DFT results

- solid Al(C7H13N2)(Me)2 (C7H13N2 has SMILES CN=C(C)C=C(C)[N-]C), molecular crystal, space group Pmmn, 2 formula units per primitive cell: PBE0-D4//rev-vdW-DF2 (remark: the same calculation in rev-vdW-DF2 missed its lab check on differences between like compounds) static-lattice sublimation energy 92.6 kJ/mol, molar sublimation enthalpy Δ_subH_m(298 K) 87.5 kJ/mol, DFT-D4 dispersion term in the electronic sublimation energy 91.1 kJ/mol
- the sublimation Al2(NMe2)4(Me)2(s) → Al2(NMe2)4(Me)2(g), molecular crystal, space group P21/c, 4 formula units per primitive cell, hypothetical packing copied from the Ga analogue, an ordered model of a disordered crystal: r²SCAN-D4//rev-vdW-DF2 (remark: the same calculation in rev-vdW-DF2 missed its lab check on differences between like compounds) static-lattice sublimation energy 96.8 kJ/mol, ΔH_sub(298 K) estimated as ΔE_static − 2RT 91.8 kJ/mol, DFT-D4 dispersion term in the electronic sublimation energy 63.5 kJ/mol
- solid Ru(C5H4Me)(CO)2Cl, molecular crystal in the P21/c structure, primitive cell of 4 formula units: rev-vdW-DF2 (remark: this method missed its lab check on differences between like compounds; this functional's sublimation energies depend on the pseudopotentials) static-lattice sublimation energy 103.3 kJ/mol, molar sublimation enthalpy Δ_subH_m(298 K) 98.0 kJ/mol, static sublimation energy without molecular relaxation 104.6 kJ/mol, ΔE_intra (crystal conformation → relaxed gas-phase conformation) -1.4 kJ/mol
- solid Zr(C5Me5)(BH4)2Cl, molecular crystal in the P21/c structure, primitive cell of 4 formula units: r²SCAN-D4//rev-vdW-DF2 (remark: the same calculation in rev-vdW-DF2 missed its lab check on differences between like compounds) static-lattice sublimation energy 92.4 kJ/mol, ΔH_sub(298 K) estimated as ΔE_static − 2RT 87.5 kJ/mol, DFT-D4 dispersion term in the electronic sublimation energy 56.1 kJ/mol
- solid Ir(cod)(C5H6B) (C5H6B has SMILES B1C=CC=C[CH-]1), molecular crystal (hypothetical), prototype: Rh analogue, space group: P21/c, f.u. per primitive cell: 4, disorder: approximated by an ordered model: rev-vdW-DF2 (remark: this method missed its lab check on differences between like compounds; this functional's sublimation energies depend on the pseudopotentials) static-lattice sublimation energy 100.0 kJ/mol, ΔH_sub(298 K) estimated as ΔE_static − 2RT 95.1 kJ/mol, static sublimation energy without molecular relaxation 106.9 kJ/mol, ΔE_intra (crystal conformation → relaxed gas-phase conformation) -6.9 kJ/mol
- solid Ca(C9H10BN6)2 (C9H10BN6 has SMILES c1cnn([BH-](n2cccn2)n2cccn2)c1), molecular solid in P21/c, primitive cell of 4 formula units, assumed to pack like the corresponding strontium compound: r²SCAN+rVV10//rev-vdW-DF2 (remark: the same calculation in rev-vdW-DF2 missed its lab check on differences between like compounds) static-lattice sublimation energy 167.2 kJ/mol, ΔH_sub(298 K) estimated as ΔE_static − 2RT 162.2 kJ/mol
- sublimation 1/2 Al2(C7H10F6NO2)2(Me)4(s) → AlC9F6H16NO2(g) (C7H10F6NO2 has SMILES COCCNCC([O-])(C(F)(F)F)C(F)(F)F), molecular solid in P21/c, primitive cell of 2 formula units, assumed to pack like the corresponding indium compound: PBE0-D4//rev-vdW-DF2 (remark: the same calculation in rev-vdW-DF2 missed its lab check on differences between like compounds) static-lattice sublimation energy 89.2 kJ/mol, molar sublimation enthalpy Δ_subH_m(298 K) 82.3 kJ/mol
- solid Co(C6H10)(C5H5) (C6H10 has SMILES C=CCCC=C), molecular crystal, space group Pc, 2 formula units per primitive cell, an ordered model of a disordered crystal: rev-vdW-DF2 (remark: this method missed its lab check on differences between like compounds; this functional's sublimation energies depend on the pseudopotentials) static-lattice sublimation energy 89.6 kJ/mol, ΔH_sub(298 K) estimated as ΔE_static − 2RT 84.6 kJ/mol, static sublimation energy without molecular relaxation 90.9 kJ/mol, ΔE_intra (crystal conformation → relaxed gas-phase conformation) -1.3 kJ/mol
- sublimation Zn3(C6H12NO)3(Me)3(s) → Zn3(C6H12NO)3(Me)3(g) (C6H12NO has SMILES CC([O-])=NC(C)(C)C), molecular crystal in the P-1 structure, primitive cell of 2 formula units: r²SCAN+rVV10//rev-vdW-DF2 (remark: the same calculation in rev-vdW-DF2 missed its lab check on differences between like compounds) static-lattice sublimation energy 163.6 kJ/mol, ΔH_sub(298 K) estimated as ΔE_static − 2RT 158.7 kJ/mol
- the sublimation 1/4 Ta4F20(s) → TaF5(g), molecular crystal, space group C2/m, 1 formula unit per primitive cell: r²SCAN-D4//rev-vdW-DF2 (remark: the same calculation in rev-vdW-DF2 missed its lab check on differences between like compounds) static-lattice sublimation energy 105.6 kJ/mol, molar sublimation enthalpy Δ_subH_m(298 K) 100.9 kJ/mol
- solid Nb(acac)(OEt)4, molecular solid in P21/c, primitive cell of 4 formula units, assumed to pack like the corresponding tantalum compound: rev-vdW-DF2 (remark: this method missed its lab check on differences between like compounds; this functional's sublimation energies depend on the pseudopotentials) static-lattice sublimation energy 131.0 kJ/mol, ΔH_sub(298 K) estimated as ΔE_static − 2RT 126.0 kJ/mol, static sublimation energy without molecular relaxation 138.4 kJ/mol, ΔE_intra (crystal conformation → relaxed gas-phase conformation) -7.4 kJ/mol
- solid Cr(hfac)3, molecular crystal in the P21/c structure, primitive cell of 4 formula units: PBE0-D4//rev-vdW-DF2 (remark: the same calculation in rev-vdW-DF2 missed its lab check on differences between like compounds) static-lattice sublimation energy 106.1 kJ/mol, ΔH_sub(298 K) estimated as ΔE_static − 2RT 101.1 kJ/mol, DFT-D4 dispersion term in the electronic sublimation energy 127.5 kJ/mol
- solid Zr(C16H22Si)Cl2 (C16H22Si has SMILES CC(C)(C)c1c[cH-]c([Si](C)(C)c2ccc[cH-]2)c1), molecular crystal, space group P21/c, 4 formula units per primitive cell, an ordered model of a disordered crystal: r²SCAN-D4//rev-vdW-DF2 (remark: the same calculation in rev-vdW-DF2 missed its lab check on differences between like compounds) static-lattice sublimation energy 110.8 kJ/mol, ΔH_sub(298 K) estimated as ΔE_static − 2RT 105.8 kJ/mol, DFT-D4 dispersion term in the electronic sublimation energy 69.1 kJ/mol
- solid CH3BCl5NSi (SMILES CN(B(Cl)Cl)[Si](Cl)(Cl)Cl), molecular crystal in the P21/m structure, primitive cell of 2 formula units: PBE0-D4//rev-vdW-DF2 (remark: the same calculation in rev-vdW-DF2 missed its lab check on differences between like compounds) static-lattice sublimation energy 78.7 kJ/mol, molar sublimation enthalpy Δ_subH_m(298 K) 74.0 kJ/mol, DFT-D4 dispersion term in the electronic sublimation energy 87.0 kJ/mol
- the sublimation In2(C7H13N2)2(Me)4(s) → In2(C7H13N2)2(Me)4(g) (C7H13N2 has SMILES CC(C)[N-]C1=NCCC1), molecular crystal, space group P21/c, 2 formula units per primitive cell, hypothetical packing copied from the Al analogue: PBE0-D4//rev-vdW-DF2 (remark: the same calculation in rev-vdW-DF2 missed its lab check on differences between like compounds; the real compound may be bridged, and far less volatile) static-lattice sublimation energy 123.4 kJ/mol, ΔH_sub(298 K) estimated as ΔE_static − 2RT 118.4 kJ/mol, DFT-D4 dispersion term in the electronic sublimation energy 137.3 kJ/mol
- solid W(C11H14)(CO)3 (C11H14 has SMILES CC1Cc2ccccc2C1C), molecular crystal, space group P212121, 4 formula units per primitive cell, hypothetical packing copied from the Cr analogue: PBE0-D4//rev-vdW-DF2 (remark: the same calculation in rev-vdW-DF2 missed its lab check on differences between like compounds) static-lattice sublimation energy 113.8 kJ/mol, ΔH_sub(298 K) estimated as ΔE_static − 2RT 108.9 kJ/mol, DFT-D4 dispersion term in the electronic sublimation energy 98.6 kJ/mol
- solid Si2H6S (SMILES [SiH3]S[SiH3]), molecular crystal, space group Pbcn, 8 formula units per primitive cell: PBE0-D4//rev-vdW-DF2 (remark: the same calculation in rev-vdW-DF2 missed its lab check on differences between like compounds) static-lattice sublimation energy 57.6 kJ/mol, molar sublimation enthalpy Δ_subH_m(298 K) 52.0 kJ/mol, DFT-D4 dispersion term in the electronic sublimation energy 55.6 kJ/mol
- solid Ru(C5H4SiMe3)2 (C5H4SiMe3 has SMILES C[Si](C)(C)c1cc[cH-]c1), molecular solid in P21/c, primitive cell of 2 formula units, assumed to pack like the corresponding iron compound: PBE0-D4//rev-vdW-DF2 (remark: the same calculation in rev-vdW-DF2 missed its lab check on differences between like compounds) static-lattice sublimation energy 109.0 kJ/mol, ΔH_sub(298 K) estimated as ΔE_static − 2RT 104.1 kJ/mol, DFT-D4 dispersion term in the electronic sublimation energy 132.2 kJ/mol
- the sublimation 1/2 Ga2(tBu-dad)2H2(s) → GaC10H21N2(g), molecular crystal, space group P21/c, 2 formula units per primitive cell, an ordered model of a disordered crystal: rev-vdW-DF2 (remark: this method missed its lab check on differences between like compounds; this functional's sublimation energies depend on the pseudopotentials) static-lattice sublimation energy 120.1 kJ/mol, ΔH_sub(298 K) estimated as ΔE_static − 2RT 115.1 kJ/mol
- sublimation Ga2(mmp)2Cl4(s) → Ga2(mmp)2Cl4(g), molecular crystal in the P21/c structure, primitive cell of 2 formula units: rev-vdW-DF2 (remark: this method missed its lab check on differences between like compounds; this functional's sublimation energies depend on the pseudopotentials) static-lattice sublimation energy 144.0 kJ/mol, molar sublimation enthalpy Δ_subH_m(298 K) 139.0 kJ/mol, static sublimation energy without molecular relaxation 147.1 kJ/mol, ΔE_intra (crystal conformation → relaxed gas-phase conformation) -3.1 kJ/mol
- solid Zr(C14H25N2)2(NMe2)2 (C14H25N2 has SMILES CC(=NC1CCCCC1)[N-]C1CCCCC1), molecular crystal in the P21/c structure, primitive cell of 4 formula units: r²SCAN+rVV10//rev-vdW-DF2 (remark: the same calculation in rev-vdW-DF2 missed its lab check on differences between like compounds) static-lattice sublimation energy 188.1 kJ/mol, ΔH_sub(298 K) estimated as ΔE_static − 2RT 183.1 kJ/mol
- solid Gd(iPr-guan)3, molecular crystal in the P-1 structure, primitive cell of 2 formula units: rev-vdW-DF2 (remark: this method missed its lab check on differences between like compounds; this functional's sublimation energies depend on the pseudopotentials) static-lattice sublimation energy 151.1 kJ/mol, molar sublimation enthalpy Δ_subH_m(298 K) 147.7 kJ/mol, static sublimation energy without molecular relaxation 160.9 kJ/mol, ΔE_intra (crystal conformation → relaxed gas-phase conformation) -9.8 kJ/mol
- solid Hf(C7H7)(C5H4Me) (C7H7 has SMILES C1=CC=C[CH-]C=C1), molecular solid in P21/c, primitive cell of 4 formula units, assumed to pack like the corresponding zirconium compound: PBE0-D4//rev-vdW-DF2 (remark: the same calculation in rev-vdW-DF2 missed its lab check on differences between like compounds) static-lattice sublimation energy 92.5 kJ/mol, ΔH_sub(298 K) estimated as ΔE_static − 2RT 87.5 kJ/mol, DFT-D4 dispersion term in the electronic sublimation energy 91.9 kJ/mol
- solid Sn(C4H10Se)2Cl4 (C4H10Se has SMILES CC[Se]CC), molecular crystal in the P21/c structure, primitive cell of 2 formula units: PBE0-D4//rev-vdW-DF2 (remark: the same calculation in rev-vdW-DF2 missed its lab check on differences between like compounds) static-lattice sublimation energy 143.8 kJ/mol, molar sublimation enthalpy Δ_subH_m(298 K) 139.6 kJ/mol, DFT-D4 dispersion term in the electronic sublimation energy 131.1 kJ/mol